Calculated properties

| compound | system | functional | remark | result |
|---|---|---|---|---|
| Si(100)-(2×1):H,OH with one of each on every dimer and all OH along the same edge of the row | Ga atom (bonded to 3 C, and to O of the surface) of intact adsorbed GaMe3, adsorbed at a surface density of 0.85 × 10¹⁴ per cm² | r2SCAN+rVV10 | - | shortest bond length Ga-C 1.97 Å; longest bond length Ga-C 1.99 Å; bond length Ga-O (to the surface) 2.15 Å; height above the adsorbate-free surface's top heavy atom 1.7 Å |
| hydroxylated (010) surface of β-Ga$_{2}$O$_{3}$ with OH densities of 5.8 nm⁻² (terminal) and 5.8 nm⁻² (bridging) | Ga atom (in C2H6Ga; bonded to 2 C, and to 2 O of the surface) of the adsorbed product of the step O-H* + GaMe3 → O-GaMe2* + CH4, adsorbed at a surface density of 0.73 × 10¹⁴ per cm² | r2SCAN+rVV10 | the product may have lower forms | shortest bond length Ga-C 1.96 Å; longest bond length Ga-C 1.97 Å; shortest bond length Ga-O (to the surface) 1.93 Å; longest bond length Ga-O (to the surface) 2.00 Å; height above the adsorbate-free surface's top heavy atom 0.1 Å |